First-principles data

1. Ti2GaC MAX phase [P63/mmc]: r2SCAN r2SCAN square-wire resistivity ρ (w = 8 nm, T = 300 K) 19.3 μΩ-cm
2. ThRhGa [P-62m]: r2SCAN r2SCAN square-wire resistivity ρ (w = 8 nm, T = 300 K) 49.1 μΩ-cm